Calculated properties

## LaPt2B [P6222], r2SCAN structure
r2SCAN + SOC + Boltzmann transport with a constant mean free path results
remark: not checked against measurements
transverse orbital magnetoresistance ratio averaged over three axes for field times mean free path of 100 T nm: 1.4 %
transverse orbital magnetoresistance ratio averaged over three axes for field times mean free path of 1000 T nm: 46 %
orbital Δρ/ρ (B ∥ I, three-axis average, Bℓ = 100 T nm): 0.41 %
orbital Δρ/ρ (B ∥ I, three-axis average, Bℓ = 1000 T nm): 8.4 %

## gaseous FeCp(NH2), name: amido(cyclopentadienyl)iron
r2SCAN-D4//ωB97X-D3(BJ) results
remark: not checked against measurements; a structure keeps a stray imaginary mode
ionization energy (adiabatic): 6.89 eV

## aqueous conversion of [Co(C2H7NO)(H2O)4]³⁺ (octahedral, singlet, ligand bound by 1 alcohol OH and 1 amine N, protonated at coordinated alcohol O) to [Co(C2H7NO)(H2O)5]³⁺ (octahedral, singlet, ligand bound by 1 amine N, protonated at alcohol O), balanced by liquid water; ligand, in any protonation state: ethanolamine
PBE0-D3(BJ)/SMD//B3LYP-D4 with no outer waters results
remark: not checked against measurements
standard Gibbs energy difference (products − reactants) at 25 °C: 18.4 kJ mol⁻¹

## amorphous InGaZnO4 generated with a cooling rate of 270 K/ps, O atom (bonded to 1 In, 2 Ga and 1 Zn; to 1 In and 2 Ga without the defect; 3.67 Å from the defect) at an O vacancy holding one H (charge -1; as H on metal; the missing O was bonded to 1 In, 1 Ga and 2 Zn; nearest metals Ga at 1.9 Å, Zn at 2.1 Å, In at 2.3 Å, Ga at 2.4 Å and Zn at 2.5 Å)
HSE06 on r2SCAN geometries results
remark: such values missed their lab check; a learned potential made the glass; metals trap two of the electrons, and in HSE06 such forms are almost never as stable as charge +1
oxygen-17 quadrupolar coupling C_Q: 2.26 MHz

## alpha-cristobalite SiO2 (101) surface, single silanol coverage 4.9 /nm², reaction O-H* + SiMe3(NMe2) + NH3 → O-SiMe3* + HNMe2 + NH3 (first ligand exchange), 1.63 nm² cell
rev-vdW-DF2//r2SCAN+rVV10 results
remark: r2SCAN+rVV10 missed its lab check on barriers; the saddle covers only part of the step
forward reaction barrier from the adsorbed state: 0.89 eV
saddle-point energy relative to the separated reactants: -0.67 eV
E_b,rev referenced to the adsorbed products: 1.43 eV
energetic span of the reaction path, desorption included (largest rise from any state to a later one): 1.26 eV

## elementary step Ru(C2H5)* + * → Ru* + C2H5* on Ru(10-15)
harmonic transition-state theory on r2SCAN+rVV10//rev-vdW-DF2 results
remark: the same calculation in rev-vdW-DF2 missed its lab check on barriers
log₁₀ of the forward rate constant k_f (s⁻¹) at 200 °C: 7.0
log₁₀ of the forward rate constant k_f (s⁻¹) at 300 °C: 8.1
log₁₀ of the forward rate constant k_f (s⁻¹) at 400 °C: 8.8
log10(k_rev/s⁻¹) at 300 °C, per site at unit coverages: 9.0

## Si–P pair (neutral atoms, isolated), lowest electronic state found, relative to the separate atoms
scalar-relativistic Hartree-Fock results
remark: not checked against measurements
pair interaction energy at an interatomic distance of 0.4 Å: 1037.7 eV
pair interaction energy at an interatomic distance of 0.45 Å: 785.6 eV
pair interaction energy at an interatomic distance of 0.5 Å: 578.7 eV
pair interaction energy at an interatomic distance of 0.6 Å: 328.6 eV
pair interaction energy at an interatomic distance of 0.7 Å: 199.7 eV
pair interaction energy at an interatomic distance of 0.8 Å: 128.6 eV

## slab model of the orthorhombic Pca21 HfO2 (010) surface (free-standing, 7 cation layers), polar axis c, bare
r2SCAN+rVV10 results
remark: not checked against measurements
average bond length in cation layer 7 from the surface with the higher vacuum level: 2.056 Å

## stepped Si(001)-(2×1) with nonrebonded SB steps, H-terminated except at the reaction site, reaction Si2H6(g) → SiH3* + SiH3* (dissociative adsorption) at two neighbouring atoms of a step's edge (bare Si and bare Si), 4.73 nm² cell
r2SCAN+rVV10 results
remark: its electronic state is in doubt
Si-Si distance at the transition state (a bond that the reaction forms, shorter of two): 2.53 Å
Si-Si distance at the transition state (a bond that the reaction forms, longer of two): 3.13 Å
TS bond length of the Si–Si bond that is cleaved: 2.54 Å
minimum possible magnitude of the imaginary frequency at the saddle point: 493 cm-1

## Si2H6 adsorbed on Mo(110) with an I precoverage of 6.2 nm⁻², 1.12 nm² cell
r2SCAN+rVV10//rev-vdW-DF2 results
remark: the same calculation in rev-vdW-DF2 missed its lab check on clean surfaces; it may split as it lands
binding energy to the surface (negative if bound): -0.34 eV

## clean Si0.25Ge0.75(001)-2×1, band of the bend of SiH bonded to two Ge and Si (2 modes per cell) at the reacting site after the step GeH4(g) → GeH3* + H* (at the two atoms of one dimer (bare Si and bare Si)), 2.5 nm² cell
DFT (PBEsol) results
remark: the product may have lower forms
harmonic band position averaged over modes with intensities as weights: 573 cm-1

## decomposition of adsorbed SiCl2N(C(CH3)(NCH3))(CH3) to adsorbed N,N'-dimethylacetamidinate and adsorbed SiCl2 over the Ni/Si-terminated (111) surface of NiSi, Me-amd: N,N'-dimethylacetamidinate
r2SCAN+rVV10//rev-vdW-DF2 results
remark: the same calculation in rev-vdW-DF2 missed its lab check
E_a from the adsorbed reactant: 0.70 eV

## gas-phase reaction Co(SiCl3)(CO)2⁻ → Co(CO)2⁻ + SiCl3
ωB97M-V//ωB97X-D3(BJ) results
remark: not checked against measurements; a ground state's spin is unsure; spin-contaminated
fragmentation energy at 0 K: 4.13 eV

## CaTiO3 (perovskite, 8 f.u. cell, 1 Sc in place of Ti, 1 F in place of O), lowest arrangement found, stress-free, space group P1
HSE06 on r2SCAN+rVV10 geometries results
remark: not checked against measurements
computed energy band gap: 4.0 eV

## gaseous ZnEt(NHtBu), name: (tert-butylamido)(ethyl)zinc
PBE0-D3(BJ)//ωB97X-D3(BJ) results
remark: not checked against measurements; the ion is at best metastable
adiabatic electron affinity EA_ad: -0.25 eV
anion vertical electron detachment energy (VEDE): 0.44 eV

## 4H-SiC, point defect Mg_Si, 4H polytype, charge +1, spin 3/2, on the quasi-cubic site of Si, about C3v symmetry, nucleus: Si with 4 C at 1.86 to 1.90 Å, 1.86 Å from the atom with the most spin, mean of 6 alike
DD-PBE0 on HSE06 geometries results
remark: the isotropic part lacks core polarization
²⁹Si Fermi contact term: 7.25 MHz
anisotropic ²⁹Si hyperfine constant b (A∥ = a + 2b): -0.34 MHz

## N2 bound to hydroxylated monoclinic ZrO2(-111), areal density of bridging OH 4.5/nm², coverage 0.75 per nm², intact
r2SCAN+rVV10 results
shortest bond length between an N atom of the adsorbate and an Zr atom of the surface: 2.64 Å
largest adsorption-induced change in N-N bond length: 0.000 Å

## wurtzite GaN [P63mc], interstitial Ru, charge +2
r2SCAN meta-GGA results
average partial charge from Bader analysis of 5 nitrogen atoms 2.2 Å away from the defect center: -1.57 e
Bader atomic charge at a single N site (distance to defect centre: 2.3 Å): -1.55 e
average partial charge from Bader analysis of 3 gallium atoms 2.3 Å away from the defect center: 1.56 e
average partial charge from Bader analysis of 3 gallium atoms 2.7 Å away from the defect center: 1.61 e
average partial charge from Bader analysis of 3 gallium atoms 3.8 Å away from the defect center: 1.62 e

## (0001)-oriented α-Al2O3 with its surface hydroxylated to 15.3 bridging OH per nm², Hf atom (in ClHf; bonded to Cl, and to 3 O of the surface) of the adsorbed product of the step O-H* + (O)2HfCl2* → (O)3HfCl* + HCl (earlier: HfCl4 binds at O-H and loses Cl as HCl, then the grafted group loses Cl as HCl to another O-H), coverage 0.73 per nm²
PBEsol ΔSCF on r2SCAN+rVV10 geometries results
remark: not checked against measurements; the product may have lower forms; less sure for a transition metal in a compound
Hf 4f7/2 binding energy shift relative to Hf bonded to 4 Cl in gas-phase HfCl4: -4.02 eV

## atomic H adsorbed on fluorinated rutile SnO2(110), with 4.7 terminal F and 4.7 bridging F per nm², coverage 0.78 per nm²
r2SCAN+rVV10 results
remark: a self-trapped state could be lower; the gap nearly closes, so it's sensitive to the cell and method
Bader net charge on the adsorbed molecule or its fragments: 0.73 e
adsorption-induced change in vacuum level, ΔE_vac: -1.08 eV
size of the Hirshfeld-partitioned spin moment on the adsorbed species: 0.00 Bohr magnetons

## C [Fd-3m], B on C's site next to a vacancy of C, charge +1, atom: B with 3 C at 1.54 Å, part of the defect
PBEsol ΔSCF on r2SCAN geometries results
remark: such values missed their lab check, which had only other elements; less sure, as charge may have moved towards the hole
B 1s XPS chemical shift vs. B on the C site (q = -1): 3.08 eV

## α-AlF3(01-12) + 1 AlF3, ligand transfer F* + AlCl2(CH3) → Cl* + AlFCl(CH3), which hands Cl to the added Al atom (originally bonded to 5 F), 1.92 nm² cell
ωB97M-V//r2SCAN+rVV10 results
remark: not checked against measurements
adsorption energy of the reactant in the initial state, negative when bound: -2.73 eV
overall reaction energy, separated reactants to separated products: 0.27 eV
reaction energy before product desorption, relative to the separated reactants: -1.55 eV
E_des(product): 1.82 eV
ΔE_r between separated reactants and separated products, surface in its lowest-lying structure found: 0.05 eV

## the reaction CHC* + O* → C2* + OH* on Pt(111)
r2SCAN+rVV10//rev-vdW-DF2 results
remark: not checked against measurements
reaction energy for separately adsorbed reactants and products: 0.88 eV

## an isolated pair of neutral Al and Rh atoms, lowest electronic state found, head-on collision, by centre-of-mass energy
scalar-relativistic r2SCAN results
remark: not checked against measurements
minimum internuclear distance at a collision energy of 1 eV: 1.639 Å
minimum internuclear distance at a collision energy of 3 eV: 1.567 Å
minimum internuclear distance at a collision energy of 10 eV: 1.419 Å
minimum internuclear distance at a collision energy of 30 eV: 1.227 Å
minimum internuclear distance at a collision energy of 100 eV: 0.988 Å
minimum internuclear distance at a collision energy of 300 eV: 0.751 Å